Simulation summary

| crystal | space group | system | method | remark | mean atomic volume [A^3/atom] |
|---|---|---|---|---|---|
| AlGaIn2O6 | R3, rhombohedral | - | PBEsol | - | 10.6 |
| SnGeTe2 | Pm, monoclinic | - | LDA | - | 28.7 |
| TiSiN2O | Cc, monoclinic | +2.4% (001) biaxial strain | MACE-MPA-0+D3(BJ) (machine-learned potential) | doubtful: it relaxed to a cell whose proportions differ from the given one's by over 8% | 13.9 |
| IrRu3O8 | Cmmm, orthorhombic | +2% (010) biaxial strain | r2SCAN | - | 10.8 |